Simulation summary

At the PBEsol ΔSCF on r2SCAN+rVV10 geometries level, a surface N atom (bonded to 3 Ti, and to Ti of the adsorbate; 0.1 Å above the adsorbate-free surface's top heavy atom) beside the adsorbed product of the step N-TiCl3* + H → N-TiCl2* + HCl (earlier: TiCl4 binds at N-H and loses Cl as HCl) on TiN(111) with a full NH adlayer extending the nitrogen sublattice (1.08 nm⁻² coverage) (remark: its lab check passed, but had no case like this; an idealized termination; the product may have lower forms) shows a N 1s BE (vs. EF, one-point calibration to experiment) of 396.57 eV and a N 1s binding energy shift relative to the substrate peak of -0.86 eV.